Computed values

| compound | space group | case | functional | remark | result |
|---|---|---|---|---|---|
| β-Si3N4(10-10) with 6.8 HF/nm² adsorbed on the bare surface | - | lateral cell area of 1.32 nm² | r2SCAN+rVV10 | a rebuilt layer, which a real surface needn't reach | N_broken (back bonds, per cell) 6 |
| dissociative electron capture by AgCl to give Ag + Cl⁻ in the gas phase | - | - | CCSD(T)//ωB97X-D3(BJ) | not checked against measurements | thermodynamic threshold (T = 0 K) -0.40 eV |
| NH3* + O* → NH2* + OH* on Si-terminated TaSi2(10-12) | - | - | harmonic transition-state theory on RPBE//rev-vdW-DF2 | the barrier may be too low, as DFT didn't follow the whole path | 300 °C reverse rate constant per site at unit coverages, log10(k/s⁻¹) 7.7 |
| c-BN | - | V_B–V_N pair, global-minimum configuration found for each charge state | DFT-HSE06 | not checked against measurements | acceptor level (0/-) above Ev 2.24 eV; ∂(ε(0/-1) − E_VBM)/∂P -31 meV/GPa; d(EC − ET)/dp, 0/-1 level 34 meV/GPa |
| gaseous PdO2 | - | name: palladium dioxide | ωB97M-V without VV10//ωB97X-D3(BJ) | a ground state's spin is unsure; spin-contaminated | molecular dipole moment 1.04 D |
| a 6-atom Bi cluster on Si(100)-(2×1), with one H on each dimer atom | - | lowest form found, unreacted with the surface | DFT-PBEsol | the same calculation in r2SCAN+rVV10 missed its lab check; a cluster changed between flat and heaped in this method; the flat form isn't level | E_bind per atom, free-atom reference (positive = stable) 2.47 eV; energy required to break up into separate 4- and 2-atom clusters on the surface 1.68 eV |
| amorphous InGaO_x (In/Ga = 2/1) | - | O atom (bonded to 3 In and 1 Ga; 2.16 Å from the defect) at interstitial H (charge -1; as H on metal; nearest metals In at 1.8 Å, In at 2.2 Å, Ga at 2.3 Å, In at 2.6 Å and Ga at 3.5 Å) | LAK on r2SCAN geometries | such values missed their lab check; a learned potential made the glass; usually not the lowest form at this charge | nuclear quadrupole coupling constant C_Q of ¹⁷O -2.25 MHz |
| SiOCH, modeled as methylated amorphous SiO2 with 2.8 Si-CH3 and 1.4 OH per nm² | - | MoO2Cl2 adsorbed on a full inhibitor layer of acetic acid (bound by AcOH + OH* → C2H3O2* + H2O; 0.7 per nm²), 1.45 nm² slab cell, gas phase at 10 Pa | transition-state theory on r2SCAN+rVV10 | not checked against measurements; one patch of a glass that a learned potential made; the slab may have a lower form; with estimated vibrations | log10 of the equilibrium site occupancy (fraction of sites) by the intact molecule at 400 °C, neglecting reactions -9.1 |
| the gas-phase ion-pair formation e⁻ + GaH(OMe)2 → Ga(OMe)2⁺ + H⁻ + e⁻ | - | - | PBE0-D3(BJ)//ωB97X-D3(BJ) | not checked against measurements | thermodynamic threshold (T = 0 K) 10.08 eV |
| single Hf atom on freestanding monolayer 1H-MoS2 with one Mo and its six coordinating S atoms removed | - | - | r2SCAN+rVV10 | this method missed its lab check; the empty opening is metastable | Eb at the lowest-energy site, relative to the free atom (positive = bound) 9.10 eV; most favorable site energy measured from bulk hafnium -2.42 eV; most favorable site energy, adatom on the perfect sheet as reference -6.31 eV |
| NH adsorbed on the fluorinated m-HfO2(-111) surface with a surface F density of 18.3 nm⁻² | - | coverage 0.76 × 10¹⁴ cm⁻², molecular state | r2SCAN+rVV10 | the surface is metastable, as it has a lower form; a bond of the surface opens | Bader charge on the adsorbate (net, positive for electron loss) -0.31 e; adsorption-induced vacuum level shift -0.44 eV; absolute value of the Hirshfeld magnetic moment on the adsorbate 0.00 μ_B |
| O* on Ir(111) with 7.4 pre-adsorbed O* per nm² | - | simulation cell of 1.61 nm² in the surface plane | rev-vdW-DF2 | this method missed its lab check on clean surfaces | E_f (vs. H2O(g), H2(g)) 1.14 eV |
| bare TiN(100) | - | MoCl5 adsorbed on a full inhibitor layer of 1,3-dimethylimidazol-2-ylidene (bound by IMe → C5H7N2* + ½ H2; 3.4 per nm²), less one molecule per cell,, 1.78 nm² cell, gas at 10 Pa | transition-state theory on optB88-vdW//r2SCAN+rVV10 | not checked against measurements; its electronic state is in doubt; with estimated vibrations | log10 of the equilibrium site occupancy (fraction of sites) by the intact molecule at 400 °C, neglecting reactions 0.0 |
| Si3Ge (P-4m2) with Al on 2.08% of the Si sites (7.5×10²⁰ cm⁻³) | - | ordered alloy, periodic array of neutral dopants, site beside 2 Si and 2 Ge, at the undoped r2SCAN lattice, site symmetry mm2, no spin-orbit coupling | DFT-r2SCAN | the same calculation in HSE06 missed its lab check; another form is close in energy, and other methods may prefer it | hole optical effective mass along c from the rigid bands of the pristine host at equal carrier density 0.343 m₀; optical effective mass perpendicular to the c axis of the undoped host in the rigid-band approximation at the same hole concentration 0.344 m₀ |
| amorphous multicomponent oxide with In, Ga and Zn cations in a mole ratio of 4:2:3 | - | O atom (bonded to 2 In, 1 Ga and 1 Zn at 1.94 to 2.20 Å), quenched sample no. 4, free of defects | HSE06 on r2SCAN geometries | such values missed their lab check; a learned potential made the glass | nuclear quadrupole coupling constant C_Q of ¹⁷O 1.62 MHz |
| tetragonal BaTiO3 | P4mm | Mo_Ti center | DFT-r2SCAN | the perfect host is probably unstable at 0 K | distance between Mo and its nearest neighbor O in the +1 charge state 1.88 angstrom; magnitude of the Mo displacement from its lattice site for defect charge +1 0.07 angstrom; distance between Mo and its nearest neighbor O in the -1 charge state 2.06 angstrom; magnitude of the Mo displacement from its lattice site for defect charge -1 0.12 angstrom |
| amorphous multicomponent oxide with In, Ga and Zn cations in a mole ratio of 2:1:1 | - | O atom (bonded to 2 In and 1 Ga; 3.41 Å from the defect) at an O vacancy (charge +2; the missing O was bonded to 2 In and 1 Ga; nearest metals In at 2.2 Å, Ga at 2.9 Å, Zn at 3.2 Å, In at 3.4 Å and Ga at 3.8 Å) | DFT-r2SCAN | such values missed their lab check; a learned potential made the glass | nuclear quadrupole coupling constant C_Q of ¹⁷O 4.78 MHz; quadrupolar asymmetry parameter ηQ 0.12 |
| N dangling bond (backed by three Ga) with added H near the interface of Al2O3 on Al0.25Ga0.75N(0001) | - | 1.2 Å from the Al2O3/N-face Al0.25Ga0.75N(000-1) interface (interface 2), on the Al0.25Ga0.75N side | DFT-HSE06 | one site in one model; a lower structure may be missing; not checked against measurements | binding energy (positive if bound) relative to interstitial H 5.0 Å into the Al0.25Ga0.75N (Fermi level at the VBM of Al0.25Ga0.75N) 1.77 eV; binding energy (positive if bound) relative to interstitial H 5.0 Å into the Al0.25Ga0.75N (Fermi level at mid-gap of Al0.25Ga0.75N) 3.30 eV; binding energy (positive if bound) relative to interstitial H 5.0 Å into the Al0.25Ga0.75N (Fermi level at the CBM of Al0.25Ga0.75N) 1.66 eV |
| the gas-phase dissociative ionization e⁻ + PCl2(NEtMe) → PCl2⁺ + NEtMe + 2 e⁻ | - | - | PBE0-D3(BJ)//ωB97X-D3(BJ) | not checked against measurements | thermodynamic threshold (T = 0 K) 11.64 eV |
| Ti2AlC | P63/mmc | B bound to the Al vacancy | DFT-r2SCAN | not checked against measurements | log₁₀(N_vac/N_host) for a trapped B fraction of 0.5 at T = 100 °C -13.7; log₁₀(N_vac/N_host) for a trapped B fraction of 0.5 at T = 400 °C -8.3; log₁₀(N_vac/N_host) for a trapped B fraction of 0.5 at T = 800 °C -5.8 |
| thermal atomic layer deposition of Mo on Mo(110) from Mo(C6H6)(CO)3 and CH3OH, with Mo(C6H6)(CO)3 dosed first | - | doses: 10 Pa for 2 s then 100 Pa for 10 s, with 5 s purges | a mean-field microkinetic model on r2SCAN+rVV10//rev-vdW-DF2 (worse than guessing on published processes) | this model missed its lab check; the model has no sink for the precursor's carbon, so any that stays limits growth; saturation is unsure, as dense layers rebuild the surface; no growth of Mo, with solid C favoured; that may be false, as this functional puts deposition too far uphill | net Mo loading per cycle at T = 200 °C 0.00 atoms/nm² |
| amorphous multicomponent oxide with In, Ga and Zn cations in a mole ratio of 4:1:1 | - | O atom (bonded to 4 In; 2.96 Å from the defect) at an O vacancy holding one H (charge +1; as H on metal; the missing O was bonded to 3 In and 1 Zn; nearest metals Zn at 1.9 Å, In at 2.1 Å, In at 2.2 Å, In at 2.4 Å and In at 3.6 Å) | HSE06 on r2SCAN geometries | such values missed their lab check; a learned potential made the glass | nuclear quadrupole coupling constant C_Q of ¹⁷O 1.94 MHz |
| pristine Cu2O(111) | - | ordered monolayer of the phosphonic acid C12H11O3P (R-PO(OH)2 → RPO3H* + H*, R = biphenyl-4-yl, H* on a surface anion) | BEEF-vdW on rev-vdW-DF2 geometries | not checked against measurements; a non-stoichiometric surface may be more stable; a small difference, which magnifies errors; at one density or more, not every molecule is bonded to the surface; at one density or more, protons moved, so the layer isn't quite the equation's product; at one density or more, includes a rearrangement of the surface | reaction energy ΔEr per molecule inserted into the monolayer (from 3.23 to 4.84 molecules/nm², negative if downhill) -0.3 eV |
| splitting of a free AsO2H molecule into neutral As(O)H and O fragments | - | - | ωB97M-V//ωB97X-D3(BJ) | not checked against measurements | BDE(0 K) 3.45 eV |